Computed values

The reaction PHC(CH3)3* → PH2* + CH2C(CH3)2(g) (β-hydride elimination; the group's β H atom goes to the P atom that bore the alkyl) at the two atoms of one dimer (Ge-PHC(CH3)3 and Ge-H) on H-terminated Ge(001)-(2×1) except at the reaction site (in-plane supercell area 2.56 nm²) was studied in transition-state theory on r2SCAN+rVV10 (remark: not checked against measurements; a lower path may exist; its electronic state is in doubt), where its log10(k/s⁻¹) at 300 °C equals -6.7, its log10(k/s⁻¹) at 400 °C equals -3.5 and its log10(k/s⁻¹) at 500 °C equals -1.1.
Within transition-state theory on HSE06-D3(BJ)//r2SCAN+rVV10 with a ωB97M-V cluster correction, the etch step (*N)2(*NH)SiF + HF(g) + MeOH(g) → (*N)2SiF2···*NH2 + CH3OH(g) (HF adding across the Si-N back bond (to *NH), with MeOH as the proton's relay) on β-Si3N4(0001) with 6.0 NH2 and 6.0 NH per nm² (1.50 nm² cell) (remark: r2SCAN+rVV10 missed its lab check on barriers; a higher saddle may lie on the way; the products lie above the transition state) is found to have a log10 of the forward rate constant (s⁻¹) at 25 °C, starting from the adsorbed reactant of -12.6, a log10 of the forward rate constant (s⁻¹) at 250 °C, starting from the adsorbed reactant of -2.1 and a log10 of the forward rate constant (s⁻¹) at 600 °C, starting from the adsorbed reactant of 3.5.
The etch step (*NH)(*O)SiF2 + HCl(g) → (*O)SiClF2···*NH2 (HCl adding across the Si-N back bond; once the site has reacted with 1 HF) on NH₂/OH/NH-terminated a-Si₂N₂O (1.7, 3.4 and 3.4 groups/nm², respectively) (at the Si initially coordinated to two F (1.58, 1.60 Å), one O (1.62 Å) and one N (1.68 Å), 1.18 nm² surface cell) was studied in transition-state theory on RPBE//r2SCAN+rVV10 (remark: r2SCAN+rVV10 missed its lab check on barriers; a higher saddle may lie on the way; a proton is already shared or passed in the adsorbed state; its edge-sharing tetrahedra may be unusually reactive; one patch of a glass that a learned potential made; one site of one small amorphous model; other bonds change too; the saddle covers only a later part of the step; the surface is metastable, as it has a lower form), where its log10 of the forward rate constant (s⁻¹) at 25 °C, starting from the adsorbed reactant equals -2.2, its log10 of the forward rate constant (s⁻¹) at 250 °C, starting from the adsorbed reactant equals 4.1 and its log10 of the forward rate constant (s⁻¹) at 600 °C, starting from the adsorbed reactant equals 7.5.
Within transition-state theory on HSE06-D3(BJ)//r2SCAN+rVV10, the reaction B-O-H* + Sn(NMe2)4 → B-O-Sn(NMe2)3* + HNMe2 (next cycle's ligand exchange; following O-H* + BCl3 → O-BCl2* + HCl and then O-BCl2* + H2O → O-BCl(OH)* + HCl and then O-BCl(OH)* + H2O → O-B(OH)2* + HCl; the grafted B is bonded to one O of the surface) on α-cristobalite SiO₂(101) with a single-silanol surface concentration of 4.9 × 10¹⁴ cm⁻² (A_cell = 1.63 nm²) (remark: r2SCAN+rVV10 missed its lab check on barriers; a lower path may exist; the products lie above the transition state) is found to have a log_10 k(100 °C) for barrier crossing by the adsorbed reactant (k in s⁻¹) of 7.6, a log_10 k(200 °C) for barrier crossing by the adsorbed reactant (k in s⁻¹) of 8.5, a log_10 k(300 °C) for barrier crossing by the adsorbed reactant (k in s⁻¹) of 9.2 and a log_10 k(400 °C) for barrier crossing by the adsorbed reactant (k in s⁻¹) of 9.6.
The reaction I* + H* → HI(g) (recombinative desorption) at the two atoms of one dimer (Si-I and Si-H) on otherwise Cl-covered Si(001)-2×1 (2.36 nm² cell) was studied in transition-state theory on RPBE//r2SCAN+rVV10 (remark: r2SCAN+rVV10 missed its lab check on barriers; the products lie above the transition state; the saddle may be that of another motion), where its log10 of the barrier-crossing rate constant (k in s⁻¹) at 400 °C equals -2.7, its log10 of the barrier-crossing rate constant (k in s⁻¹) at 600 °C equals 1.1, its log10 of the barrier-crossing rate constant (k in s⁻¹) at 800 °C equals 3.5 and its log10 of the barrier-crossing rate constant (k in s⁻¹) at 1000 °C equals 5.2.
Within transition-state theory on HSE06-D3(BJ)//r2SCAN+rVV10, the etch step *OH + *OH → *O + H2O(g) (H2O forming from OH and a neighbouring OH; once the site has reacted with 2 HF) on clean rutile-type GeO₂(110) (A_cell = 1.07 nm²) (remark: not checked against measurements; sensitive to the slab's thickness; the initial surface may have a lower form; the products lie above the transition state) is found to have a log10 of the barrier-crossing rate constant in s⁻¹ at 25 °C of -21.4, a log10 of the barrier-crossing rate constant in s⁻¹ at 250 °C of -6.4 and a log10 of the barrier-crossing rate constant in s⁻¹ at 600 °C of 1.6.
Within transition-state theory on HSE06-D3(BJ)//r2SCAN+rVV10, the reaction SiH3* → SiH2* + H* (decomposition of an adsorbed fragment; the group's H moves to a surface Si atom that is three or more bonds from its site) at the two atoms of one dimer (Si-SiH3 and Si-H) on otherwise clean Si(001)-2×1, with one Ge atom just under the site (2.36 nm² cell) (remark: r2SCAN+rVV10 missed its lab check on barriers; a bare dimer is flat rather than buckled in some state; a spin crossing wasn't calculated; a structure isn't fully relaxed) is found to have a log10(k/s⁻¹) at 400 °C of 5.4, a log10(k/s⁻¹) at 600 °C of 7.1, a log10(k/s⁻¹) at 800 °C of 8.1 and a log10(k/s⁻¹) at 1000 °C of 8.8.
Within transition-state theory on RPBE//r2SCAN+rVV10, the reaction AlCl3(g) → AlCl2* + Cl* (dissociative adsorption; AlCl2 goes to the N atom and Cl to the Al atom) at two top atoms that face each other across a trough (bare Al and bare N) on clean AlN(10-10) (1.23 nm² cell) (remark: r2SCAN+rVV10 missed its lab check on barriers) is found to have a log_10 k(1100 °C) for barrier crossing by the adsorbed reactant (k in s⁻¹) of 12.3, a log_10 k(1350 °C) for barrier crossing by the adsorbed reactant (k in s⁻¹) of 12.3 and a log_10 k(1600 °C) for barrier crossing by the adsorbed reactant (k in s⁻¹) of 12.4.
The reaction AlCl3(g) → AlCl2* + Cl* (dissociative adsorption; AlCl2 goes to the N rest atom and Cl to the In adatom) at an adatom and the nearest rest atom (bare In and bare N) on InN(0001̄)-(2×2)-In_ad, clean surface (in-plane supercell area 1.30 nm²) was studied in transition-state theory on r2SCAN+rVV10 (remark: this method missed its lab check on barriers; the saddle may be that of another motion), where its base-10 logarithm of the rate constant (s⁻¹) at 400 °C, with the adsorbed state as the initial state equals 7.9, its base-10 logarithm of the rate constant (s⁻¹) at 550 °C, with the adsorbed state as the initial state equals 8.9 and its base-10 logarithm of the rate constant (s⁻¹) at 700 °C, with the adsorbed state as the initial state equals 9.6.
Within transition-state theory on r2SCAN+rVV10, the reaction O-H* + Zr(NEtMe)4 → O-Zr(NEtMe)3* + HNEtMe (first ligand exchange) on hydroxylated hexagonal La₂O₃(0001) (10.0 OH nm⁻²) (in-plane supercell area 1.20 nm²) (remark: this method missed its lab check on barriers; crowded by its periodic images) is found to have a base-10 logarithm of the rate constant (s⁻¹) at 100 °C, with the adsorbed state as the initial state of 11.2, a base-10 logarithm of the rate constant (s⁻¹) at 200 °C, with the adsorbed state as the initial state of 11.5, a base-10 logarithm of the rate constant (s⁻¹) at 300 °C, with the adsorbed state as the initial state of 11.8 and a base-10 logarithm of the rate constant (s⁻¹) at 400 °C, with the adsorbed state as the initial state of 11.9.
The reaction H2O(g) → OH* + H* (dissociative adsorption) at two neighbouring top atoms (bare C and bare C) on otherwise H-passivated C(111) diamond surface (in-plane supercell area 0.88 nm²) was studied in transition-state theory on r2SCAN+rVV10 (remark: this method missed its lab check on barriers; a spin crossing wasn't calculated; a structure isn't fully relaxed), where its base-10 logarithm of the rate constant (s⁻¹) at 700 °C, with the adsorbed state as the initial state equals 9.4.
The ligand transfer O* + TiF4 → O-TiF3* + F*, which hands F to a top Al atom (originally bonded to 3 O) on bare amorphous Al2O3 (1.11 nm² cell) was studied in transition-state theory on RPBE//r2SCAN+rVV10 (remark: not checked against measurements; a higher saddle may lie on the way; one patch of a glass that a learned potential made), where its base-10 logarithm of the forward rate constant in s⁻¹ at 150 °C, with the adsorbed state as the initial state equals 4.2, its base-10 logarithm of the forward rate constant in s⁻¹ at 250 °C, with the adsorbed state as the initial state equals 5.8 and its base-10 logarithm of the forward rate constant in s⁻¹ at 350 °C, with the adsorbed state as the initial state equals 6.9.